Simulation summary

formula & space group & system & theory & calculated band gap [eV] & measured \\
\hline
Na2CuP & Cmcm & - & HSE06 & 1.31 & - \\
ordered Ba$_{0.5}$Sr$_{0.5}$S & P4/mmm & - & HSE06 & 3.24 & - \\
Y$_{3}$Al$_{5}$O$_{12}$ garnet & - & - & HSE06 & 6.26 & band gap 6.5 eV (garnet, 298 K) \\
Cr1 Ni2 S4 & Imma & - & r2SCAN & 0.00 & - \\
Al2 As1 Cu1 Se2 & I$\bar{4}$m2 & - & HSE06 & 1.85 & - \\
As2 H3 Li1 O7 & C2/m & - & HSE06 & 5.72 & - \\
Ca4MgGa8O17 & P1 & no spin & r²SCAN+U & 3.46 & - \\
Ca3Al2P4 & C2/c & - & HSE06 & 1.93 & - \\
B2 Ca1 Li4 O6 & Pnnm & - & HSE06 & 6.68 & - \\
BiGaO3 & Pnma & no spin & r²SCAN+U & 3.38 & - \\
RaMg2Sb2 & P-3m1 & - & HSE06 & 1.42 & - \\
α-GeTe & R3m & - & r²SCANh & 0.84 & optical gap 0.8 eV (crystalline, approximate absorption edge, probably Burstein-shifted above the true gap) \\
silicon monoselenide & Cmc2$_{1}$ & - & DD-RSH-CAM with spin-orbit coupling & 1.21 & - \\
Ba3Sb2P & P-62m & - & r2SCAN & 0.54 & - \\
ordered CuGaTe$_{0.5}$S$_{1.5}$ & C2 & - & HSE06 & 1.81 & - \\
Ag3SbO4 & C2221 & - & HSE06 & 1.09 & - \\
Heusler Co$_{2}$FeIn & - & - & r2SCAN & 0.00 & - \\
ordered Sr$_{0.5}$Ca$_{0.5}$Al$_{2}$O$_{4}$ & Imm2 & - & HSE06 & 6.04 & - \\
rhombohedral alite (tricalcium silicate) & - & - & HSE06 & 4.82 & - \\
B2 Ba1 S4 & Cc & - & r²SCAN+rVV10 & 2.92 & - \\
Ba3 Fe2 O6 & P2$_{1}$/c & - & r²SCAN+U & 3.34 & - \\
S1 Sc2 Se2 & C2/m & start: r²SCAN & GW (G₀W₀@r²SCAN) & 1.97 & - \\
As1 Ga1 S1 Zn1 & R3m & - & HSE06 & 1.98 & - \\
Ga2 Si1 Te1 & I$\bar{4}$2d & - & HSE06 & 1.42 & - \\